Q: What does r2SCAN give for tetragonal Ni9SnSb2 (P4/mmm)?
A: The Drude plasma frequency is 3.29 eV, the root-mean-square Fermi velocity is 2.88 ×10⁵ m/s, the resistivity–mean free path product (ρλ) is 14.5 ×10⁻¹⁶ Ω m², the smallest intraband plasma frequency is 2.86 eV, the Drude plasma energy (maximum over directions) is 3.49 eV and the product of bulk resistivity and mean free path (ρ_0λ) along the optimal axis is 12.6 ×10⁻¹⁶ Ω m².

Q: What does r2SCAN give for tetragonal La2RhAl7 (P-4m2)?
A: The Drude plasma frequency is 2.77 eV, the root-mean-square Fermi velocity is 4.25 ×10⁵ m/s, the resistivity–mean free path product (ρλ) is 29.1 ×10⁻¹⁶ Ω m², the smallest intraband plasma frequency is 1.99 eV, the Drude plasma energy (maximum over directions) is 3.09 eV and the product of bulk resistivity and mean free path (ρ_0λ) along the optimal axis is 23.6 ×10⁻¹⁶ Ω m².

Task: estimate the r2SCAN result for monoclinic Ti8ZnC4 (C2/m).
Answer: Drude plasma frequency 2.60 eV, root-mean-square Fermi velocity 2.46 ×10⁵ m/s, resistivity–mean free path product (ρλ) 19.1 ×10⁻¹⁶ Ω m², smallest intraband plasma frequency 2.14 eV, Drude plasma energy (maximum over directions) 3.33 eV and product of bulk resistivity and mean free path (ρ_0λ) along the optimal axis 12.4 ×10⁻¹⁶ Ω m²

Task: estimate the r2SCAN result for orthorhombic TiTa6Nb5 (Immm).
Answer: Drude plasma frequency 5.30 eV, root-mean-square Fermi velocity 3.76 ×10⁵ m/s, resistivity–mean free path product (ρλ) 7.41 ×10⁻¹⁶ Ω m², smallest intraband plasma frequency 5.01 eV, Drude plasma energy (maximum over directions) 5.61 eV and product of bulk resistivity and mean free path (ρ_0λ) along the optimal axis 6.81 ×10⁻¹⁶ Ω m²

Task: estimate the r2SCAN result for YSc2Zn3 (P4/mmm).
Answer: Drude plasma frequency 4.19 eV, root-mean-square Fermi velocity 4.03 ×10⁵ m/s, resistivity–mean free path product (ρλ) 12.2 ×10⁻¹⁶ Ω m², smallest intraband plasma frequency 3.74 eV, Drude plasma energy (maximum over directions) 4.39 eV and product of bulk resistivity and mean free path (ρ_0λ) along the optimal axis 11.2 ×10⁻¹⁶ Ω m²

Task: estimate the r2SCAN result for orthorhombic CaAl (Cmcm).
Answer: Drude plasma frequency 3.91 eV, root-mean-square Fermi velocity 5.00 ×10⁵ m/s, resistivity–mean free path product (ρλ) 17.4 ×10⁻¹⁶ Ω m², smallest intraband plasma frequency 3.06 eV, Drude plasma energy (maximum over directions) 4.35 eV and product of bulk resistivity and mean free path (ρ_0λ) along the optimal axis 14.7 ×10⁻¹⁶ Ω m²

Task: estimate the r2SCAN result for monoclinic Zr2Pd2P3 (C2/m).
Answer: Drude plasma frequency 2.62 eV, root-mean-square Fermi velocity 4.13 ×10⁵ m/s, resistivity–mean free path product (ρλ) 31.6 ×10⁻¹⁶ Ω m², smallest intraband plasma frequency 2.29 eV, Drude plasma energy (maximum over directions) 3.08 eV and product of bulk resistivity and mean free path (ρ_0λ) along the optimal axis 23.2 ×10⁻¹⁶ Ω m²

Q: What does r²SCAN+rVV10 give for Ni3Se4 (R-3m)?
A: The Drude plasma frequency is 4.14 eV, the root-mean-square Fermi velocity is 5.35 ×10⁵ m/s, the resistivity–mean free path product (ρλ) is 15.7 ×10⁻¹⁶ Ω m², the smallest intraband plasma frequency is 2.83 eV, the Drude plasma energy (maximum over directions) is 4.66 eV and the product of bulk resistivity and mean free path (ρ_0λ) along the optimal axis is 12.7 ×10⁻¹⁶ Ω m².

Task: estimate the r2SCAN result for cubic V6GaSn (Pm-3).
Answer: Drude plasma frequency 1.99 eV, root-mean-square Fermi velocity 1.58 ×10⁵ m/s and resistivity–mean free path product (ρλ) 21.4 ×10⁻¹⁶ Ω m²

Q: What does r2SCAN give for monoclinic Sr2AgAu6Si (C2/m)?
A: The Drude plasma frequency is 4.00 eV, the root-mean-square Fermi velocity is 6.35 ×10⁵ m/s, the resistivity–mean free path product (ρλ) is 20.8 ×10⁻¹⁶ Ω m², the smallest intraband plasma frequency is 3.03 eV, the Drude plasma energy (maximum over directions) is 4.82 eV and the product of bulk resistivity and mean free path (ρ_0λ) along the optimal axis is 15.4 ×10⁻¹⁶ Ω m².

Task: estimate the r2SCAN result for cubic Ni4Fe4PdS8 (F-43m).
Answer: Drude plasma frequency 1.38 eV, root-mean-square Fermi velocity 1.88 ×10⁵ m/s and resistivity–mean free path product (ρλ) 52.3 ×10⁻¹⁶ Ω m²

Q: What does r²SCAN+rVV10 give for monoclinic Tl2MnU2Se6 (C2/m)?
A: The Drude plasma frequency is 0.68 eV, the root-mean-square Fermi velocity is 1.61 ×10⁵ m/s, the resistivity–mean free path product (ρλ) is 183 ×10⁻¹⁶ Ω m², the smallest intraband plasma frequency is 0.21 eV, the Drude plasma energy (maximum over directions) is 1.13 eV and the product of bulk resistivity and mean free path (ρ_0λ) along the optimal axis is 69.6 ×10⁻¹⁶ Ω m².

Q: What does r²SCAN+rVV10 give for rhombohedral Y8GaTe4Se3 (R-3m)?
A: The Drude plasma frequency is 2.67 eV, the root-mean-square Fermi velocity is 4.91 ×10⁵ m/s, the resistivity–mean free path product (ρλ) is 36.8 ×10⁻¹⁶ Ω m², the smallest intraband plasma frequency is 2.03 eV, the Drude plasma energy (maximum over directions) is 2.94 eV and the product of bulk resistivity and mean free path (ρ_0λ) along the optimal axis is 31.2 ×10⁻¹⁶ Ω m².

Q: What does r2SCAN give for ZrNiP (P63/mmc)?
A: The Drude plasma frequency is 4.06 eV, the root-mean-square Fermi velocity is 4.07 ×10⁵ m/s, the resistivity–mean free path product (ρλ) is 13.1 ×10⁻¹⁶ Ω m², the smallest intraband plasma frequency is 3.84 eV, the Drude plasma energy (maximum over directions) is 4.46 eV and the product of bulk resistivity and mean free path (ρ_0λ) along the optimal axis is 11.9 ×10⁻¹⁶ Ω m².

Task: estimate the r2SCAN result for Zr5C3N2 (R-3m).
Answer: Drude plasma frequency 5.57 eV, root-mean-square Fermi velocity 8.65 ×10⁵ m/s, resistivity–mean free path product (ρλ) 14.0 ×10⁻¹⁶ Ω m², smallest intraband plasma frequency 4.52 eV, Drude plasma energy (maximum over directions) 6.03 eV and product of bulk resistivity and mean free path (ρ_0λ) along the optimal axis 11.9 ×10⁻¹⁶ Ω m²

Q: What does r2SCAN give for hexagonal Ca2Ni3Ga (P63/mmc)?
A: The Drude plasma frequency is 3.69 eV, the root-mean-square Fermi velocity is 3.77 ×10⁵ m/s, the resistivity–mean free path product (ρλ) is 14.9 ×10⁻¹⁶ Ω m², the smallest intraband plasma frequency is 2.62 eV, the Drude plasma energy (maximum over directions) is 5.20 eV and the product of bulk resistivity and mean free path (ρ_0λ) along the optimal axis is 8.53 ×10⁻¹⁶ Ω m².

Q: What does r2SCAN give for Ba4Sr2Ca3 (C2/m)?
A: The Drude plasma frequency is 1.20 eV, the root-mean-square Fermi velocity is 2.27 ×10⁵ m/s, the resistivity–mean free path product (ρλ) is 85.6 ×10⁻¹⁶ Ω m², the smallest intraband plasma frequency is 0.99 eV, the Drude plasma energy (maximum over directions) is 1.45 eV and the product of bulk resistivity and mean free path (ρ_0λ) along the optimal axis is 60.8 ×10⁻¹⁶ Ω m².

Q: What does r2SCAN give for Ta2Au (P42/mnm)?
A: The Drude plasma frequency is 2.57 eV, the root-mean-square Fermi velocity is 2.35 ×10⁵ m/s, the resistivity–mean free path product (ρλ) is 20.5 ×10⁻¹⁶ Ω m², the smallest intraband plasma frequency is 1.83 eV, the Drude plasma energy (maximum over directions) is 3.61 eV and the product of bulk resistivity and mean free path (ρ_0λ) along the optimal axis is 11.9 ×10⁻¹⁶ Ω m².

Q: What does r2SCAN give for monoclinic Hf2CoAs (P21/m)?
A: The Drude plasma frequency is 2.64 eV, the root-mean-square Fermi velocity is 2.99 ×10⁵ m/s, the resistivity–mean free path product (ρλ) is 22.7 ×10⁻¹⁶ Ω m², the smallest intraband plasma frequency is 2.22 eV, the Drude plasma energy (maximum over directions) is 3.06 eV and the product of bulk resistivity and mean free path (ρ_0λ) along the optimal axis is 17.9 ×10⁻¹⁶ Ω m².

Q: What does r2SCAN give for tetragonal Ti12RhAl3 (P4/mmm)?
A: The Drude plasma frequency is 1.75 eV, the root-mean-square Fermi velocity is 1.32 ×10⁵ m/s, the resistivity–mean free path product (ρλ) is 23.5 ×10⁻¹⁶ Ω m², the smallest intraband plasma frequency is 1.51 eV, the Drude plasma energy (maximum over directions) is 1.85 eV and the product of bulk resistivity and mean free path (ρ_0λ) along the optimal axis is 20.7 ×10⁻¹⁶ Ω m².

Task: estimate the r2SCAN result for Ti6Ta2Mo (P-3).
Answer: Drude plasma frequency 2.22 eV, root-mean-square Fermi velocity 1.79 ×10⁵ m/s, resistivity–mean free path product (ρλ) 20.4 ×10⁻¹⁶ Ω m², smallest intraband plasma frequency 1.89 eV, Drude plasma energy (maximum over directions) 2.76 eV and product of bulk resistivity and mean free path (ρ_0λ) along the optimal axis 15.0 ×10⁻¹⁶ Ω m²

Q: What does r2SCAN give for cubic Y2MgIn (Fm-3m)?
A: The Drude plasma frequency is 2.84 eV, the root-mean-square Fermi velocity is 3.51 ×10⁵ m/s and the resistivity–mean free path product (ρλ) is 22.6 ×10⁻¹⁶ Ω m².

Task: estimate the r2SCAN result for orthorhombic SrAg10Zn2 (Fmmm).
Answer: Drude plasma frequency 5.57 eV, root-mean-square Fermi velocity 8.68 ×10⁵ m/s, resistivity–mean free path product (ρλ) 14.5 ×10⁻¹⁶ Ω m², smallest intraband plasma frequency 5.26 eV, Drude plasma energy (maximum over directions) 5.97 eV and product of bulk resistivity and mean free path (ρ_0λ) along the optimal axis 12.9 ×10⁻¹⁶ Ω m²

Q: What does r2SCAN give for monoclinic Sr6Pd3Zn (P21/m)?
A: The Drude plasma frequency is 1.74 eV, the root-mean-square Fermi velocity is 2.79 ×10⁵ m/s, the resistivity–mean free path product (ρλ) is 50.0 ×10⁻¹⁶ Ω m², the smallest intraband plasma frequency is 1.49 eV, the Drude plasma energy (maximum over directions) is 1.86 eV and the product of bulk resistivity and mean free path (ρ_0λ) along the optimal axis is 43.4 ×10⁻¹⁶ Ω m².